Calculated properties

MoO₅P [No. 85] / r2SCAN+U+rVV10 / stiffness coefficient c16: 4.0 GPa